Calculated properties

[r2SCAN meta-GGA] Ti8C4ON3 (space group R-3m): permittivity at 633 nm (ε1) = 0.49, permittivity at 633 nm (ε2) = 6.1
[r²SCAN+rVV10] BiAlSeCl4 (space group I-4): computed least direct gap = 2.96 eV, computed band gap with spin-orbit coupling = 1.73 eV
[r2SCAN meta-GGA] monoclinic Sc4CN (space group P2/m): net magnetic moment = 0.00 μB per atom
[r2SCAN meta-GGA] La3Cu2Sn7 (space group Cmmm): mean Bader charge (La) = 1.41 e, mean Bader charge (Cu) = -0.38 e, mean Bader charge (Sn) = -0.50 e